Within RPBE, diffusion of the pair of substitutional Al and a vacancy on Ti sites along the Σ5 (310)[001] symmetric tilt grain boundary in rock-salt TiN (remark: not checked against measurements) is found to have a segregation energy relative to the same defect in bulk TiN (negative = favourable) of -0.19 eV.